According to DFT-LDA, a Pb substitutional on Zr (PbZr) in rhombohedral ordered Zr0.5Ti0.5N (R-3m) (25% Pb) has a DOS near E_F (about ±0.4 eV) of 0.396 states/eV per atom.

According to PET-OMAD-S+D3(BJ) (machine-learned potential), monoclinic BaNCSCl (P21/m) has a ΔE_f of -1.2 eV/atom.

At the optB88-vdW level, a 2D form of monoclinic AlB3P4 (C2/m) (2 layers) shows an ionisation energy of 5.5 eV.

According to RPBE, a neutral interstitial F atom (F_{i}) in rhombohedral ordered In1.5Ga0.5O3 (R3) (40-atom cell) has a total magnetization of the cell of 1 μ_B and a maximum atom-resolved spin moment of 0.111 μ_B.

According to DFT (PBEsol), Sb substituting for Te in CsAuTe (Pmma) (under -2.4% of biaxial strain in the (001) plane, 1 in 8) (remark: doubtful) has a mean distance between the dopant and its 2 nearest neighbours of 2.598 angstrom.

According to HSEsol, the (11-20) rhombohedral CsKPtCl3Br3 surface (R3m) (7.5 Å film) has an ionisation energy of 7.5 eV.

According to DFT (PBE), a neutral Sb-on-In antisite (SbIn) in indium antimonide-I (32-atom cell, Sb-rich) has an energy of formation of 1.0 eV.

At the DFT (PBE) level, a Hf substitutional on Ca (HfCa) in cubic Laves phase CaPt2 (1 in 8) shows a substitution energy of 1.0 eV.

At the r2SCAN meta-GGA level, half-Heusler TaFeSb shows a conduction-band effective mass of 0.35 m_0.

According to MACE-MPA-0+D3(BJ) (machine-learned potential), InGaSSe (R3m) has a lowest optical phonon frequency at Γ (imaginary shown as negative) of 58.42 cm-1.

At the DFT (PBE) level, the (10-10) trigonal MnNiTe2 surface (P-3m1) (14.1 Å film) shows a total magnetic moment per atom of 0.8 μ_B/atom.

At the HSEsol level, a Zn substitutional on Cd (ZnCd) in rhombohedral Cs4CdAsP (R3m) (1 in 4) shows a calculated largest spacing between adjacent energy levels near the Fermi level of 1.280 eV and a calculated ε(lowest unoccupied) − ε(highest occupied) of 1.280 eV.

At the GFN1-xTB (tight binding) level, Sn2GeSi5 (Cm) shows a cell volume per atom of 24 A^3/atom.

At the PET-OMat-S (machine-learned potential) level, orthorhombic Ta4WC5 (Immm) shows a ΔE_f of -0.5 eV/atom.

According to DFT-LDA, the (1 0 1) tetragonal PdPb2 surface (I4/mcm) (4.4 Å film) has a DOS near E_F (about ±0.2 eV) of 0.453 states/eV per atom.

At the DFT-LDA level, hafnium indium carbide MAX phase (P63/mmc) shows a DOS near E_F (about ±0.4 eV) of 0.275 states/eV per atom.

According to DFT (PBEsol), a 2D form of ordered GeSe0.75S0.25 has an E_vac − E_CBM of 3.5 eV.

At the DFT (PBE) level, the (11-20) rhombohedral MgSnAs2 surface (R3m) (6.4 Å film) shows a surface energy of 0.5 J/m².

At the HSE06 hybrid DFT level, a N substitutional on O (NO) in cubic Ba2TiPbO6 (Fm-3m) (16.7% N) shows a total magnetization of the cell of 1 μ_B and a maximum atom-resolved spin moment of 0.645 μ_B.

At the DFT (PBEsol) level, a Mn substitutional on Cd (MnCd) in hexagonal cadmium telluride (under +1.6% of biaxial strain in the (0001) plane, 12.5% Mn) shows a unit-cell parameter a of 4.642 angstrom, a cell parameter along the c axis of 7.375 angstrom, a mean distance between the dopant and its 4 nearest neighbours of 2.721 angstrom and a lattice volume change on a per-atom basis of -1.105 %.

At the DFT (PBE) level, rhombohedral Bi3Fe3S8 (R-3m) shows a cell volume per atom of 23 A^3/atom.

According to PBE+D3(BJ), a neutral vanadium-on-W antisite (site 2 of 2) in orthorhombic VW2NbS8 (Pmm2) (24-atom cell) has a DOS near E_F (about ±0.4 eV) of 0.429 states/eV per atom, a near-E_F spin polarization of -10.81 %, a total magnetization of the cell of 2.67 μ_B and a maximum atom-resolved spin moment of 0.697 μ_B.

According to DFT-LDA, a 2D form of trigonal GeSSe (P3m1) (2 layers) (remark: doubtful) has a work function Φ of 5.6 eV.

At the DFT (PBEsol) level, a P substitutional on S (PS) in a sheet of MoSTe (8.33% P) (remark: doubtful) shows an ionisation energy of 4.4 eV.